B3LYP-D4/C-PCM with no outer waters gives [Cu(C3H4N2)2(H2O)4]²⁺(aq) (octahedral, doublet, ligand bound by 2 ring N, protonated at ring N ×2; ligand, in any protonation state: pyrazole) a shortest bond length from Cu to the ligand's ring N of 1.989 Å, a longest bond length from Cu to the ligand's ring N of 1.996 Å, a d_min(Cu–OH2) of 2.051 Å and a length of the longest copper–water bond of 2.450 Å.
r²SCAN+rVV10 predicts that O-deficient orthorhombic Pca2_1 ZrO2 with uncompensated vacancies on 3.12% of the O sites (film orientation: (001), biaxial strain: -2%, cell: Zr32O62, single domain, long axis: 1, polarization direction (fluorite reference): 3) (remark: not checked against measurements) has a d33,f (clamped film, out-of-plane) of -3.89 pm/V.
HSE06 ΔSCF predicts that an O atom (bonded to 1 Al at 1.76 Å and 3 Hf at 1.98 to 2.77 Å; 2.2 Å from the defect's centre; 0.3 Å into the amorphous HfO2 from the interface) at an O vacancy (charge 0; 0.5 Å into the amorphous Al2O3 from the interface) in a stack of amorphous HfO2 on amorphous Al2O3 (remark: atoms' shifts narrowly missed their lab check; one small model of the interface) has an O 1s core-level shift relative to the same atom in the defect-free structure of -0.03 eV.
ωB97M-V//r²SCAN+rVV10 predicts that the reaction O-H* + Ru(tmm)(CO)3 → O-Ru(CO)3(tmm·H)* (Ru(tmm)(CO)3 = tricarbonyl(trimethylenemethane)ruthenium) at a full inhibitor layer of (3-aminopropyl)triethoxysilane (bound by APTES + H* → SiC7H18NO2* + C2H6O; 1.4 per nm²) on amorphous SiO2 with 4.1 OH per nm² (1.45 nm² cell) (remark: not checked against measurements; one patch of a glass that a learned potential made; the slab has a lower form) has an energy change of reaction from isolated reactants to adsorbed products of 0.05 eV.
binary-encounter-Bethe (BEB) theory on Hartree-Fock orbitals with an ωB97M-V threshold predicts that gaseous AsF (name: arsenic monofluoride) (remark: not checked against measurements) has a Maxwellian-averaged ionization rate coefficient at an electron temperature of 2 eV of 2.4e-16 m³/s, a Maxwellian-averaged ionization rate coefficient at an electron temperature of 3 eV of 1.5e-15 m³/s, a Maxwellian-averaged ionization rate coefficient at an electron temperature of 5 eV of 8e-15 m³/s and a Maxwellian-averaged ionization rate coefficient at an electron temperature of 10 eV of 3.6e-14 m³/s.
r²SCAN with semicore states gives an O atom (bonded to 2 In and 2 Zn at 1.96 to 2.20 Å) in a-InGaZnO4 (cooling rate 270 K/ps) (no defects, quench #6) (remark: such values missed their lab check; a learned potential made the glass) a C_Q(¹⁷O) of 3.43 MHz.
r²SCAN-D4/SMD//B3LYP-D4 gives the reaction between H2O2 and Ga(OH)2(NHGa(OH)2(H2O))(H2O) in water yielding Ga(OH)2(OOH)(H2O) and Ga(OH)2(NH2)(H2O) (1 M undissociated species in pure water, implicit solvent only) (remark: checked against only a few measurements) a G(products) − G(reactants) at 25 °C of 0.4 kJ mol⁻¹.
TASK on r²SCAN geometries gives InP (space group F-43m) doped with 3.1×10²⁰ cm⁻³ Cd occupying 1.56% of the In sublattice (neutral dopant repeated periodically, cell clamped at the dopant-free r2SCAN+rVV10 lattice, SO coupling ignored) (remark: the same calculation in HSE06 missed its lab check) an optical bandgap increase with EF lowered rigidly in the undoped host bands to give the same hole count of 0.213 eV, an optical m* (undoped host, RBA, same hole density p) of 0.487 m0 and an unscreened plasma energy of the undoped host in the rigid-band approximation at the same hole concentration of 0.932 eV.
r²SCAN+rVV10 gives zinc blende AlN with Mg on 16.7% of the cation sites and Hf on 16.7% of the cation sites (stress-free, one quasi-random Al32Mg8Hf8N48 cell) a cell volume normalised by the number of cation sites of 22.97 Å3.
rev-vdW-DF2 predicts that the dissociation of adsorbed CH3O into adsorbed CH3 and O on Mo(110) (remark: a stray imaginary mode, so a lower structure may lie near) has a dTS(C-O), breaking bond of 2.02 Å, a ν_imag of the transition state (magnitude, slab frozen) of 514 cm^-1, a net adsorbate charge at the transition state from Bader analysis of -0.86 e and a zero-point energy contribution to the forward activation barrier of -0.14 eV.
r²SCAN+rVV10 predicts that the reaction MoO2Br* + H2 → MoHOBr(OH)* on β-Si3N4(0001) with 6.0 OH and 6.0 NH per nm², carrying the product of O-H* + MoO2Br2 → O-MoO2Br* + HBr (1.50 nm² surface unit cell) (remark: not checked against measurements; the reference surface relaxed to a lower form; the slab has a lower form) has a ΔE‡ relative to the separated reactants of 1.50 eV and an energy change of reaction from isolated reactants to adsorbed products of 0.26 eV.
r²SCAN+rVV10 predicts that polar orthorhombic (Pca21) Hf0.5Zr0.5O2 with Mg on 3.12% of the cation sites and compensating vacancies on 1.56% of the O sites ((111) film at -2% biaxial strain, one quasi-random Zr16Hf15MgO63 cell) has an effective coordination number of Mg of 5.5, an average bond distance of Mg to its bonded neighbors of 2.081 Å, an effective coordination number of Hf of 6.7, an average bond distance of Hf to its bonded neighbors of 2.115 Å, an effective coordination number of Zr of 6.7 and an average bond distance of Zr to its bonded neighbors of 2.130 Å.